Formula, Symmetry, Theory, VRH shear modulus G [GPa], Young's modulus (Voigt–Reuss–Hill average) [GPa], Poisson's ratio (Voigt–Reuss–Hill average), Aggregate compressional wave velocity VP [km s⁻¹], vt (polycrystal) [km s⁻¹], Debye temperature from elastic constants [K]
GeN16Si11, "P1, no. 1", SevenNet-l3i5+D3(BJ) (machine-learned potential), 124.0, 312.9, 0.261, 10.66, 6.056, 911.9